Calculated properties

weberite-type Y3TaO7 (C222_1, no. 20), -1.5% (001) biaxial strain by PBEsol → direction-averaged hole mass mh (harmonic mean) 1.808 m₀, E(ε) − E(0) 4.495 meV/atom, avg. in-plane stress (+ = tension) -3.389 GPa
monoclinic GaAl4Sb5 (Cm, no. 8), -2.4% (100) biaxial strain by LDA → direction-averaged hole mass mh (harmonic mean) 0.139 m₀